First-principles data

Calculations on a Zn atom (bonded to 4 O at 1.89 to 2.12 Å) in amorphous In-Ga-Zn oxide (In:Ga:Zn = 5:1:6) (defect-free, quenched sample 4) with LAK on r²SCAN geometries (remark: such values missed their lab check; a learned potential made the glass) yield a quadrupole coupling C_Q of ⁶⁷Zn of -29.5 MHz.
With B2GP-PLYP-D3(BJ)//ωB97X-D3(BJ), we obtain for the gas-phase electron-impact dissociative ionization Pd(CO) + e⁻ → Pd⁺ + CO + 2e⁻ (remark: not checked against measurements) a thermochemical threshold energy at 0 K of 10.30 eV.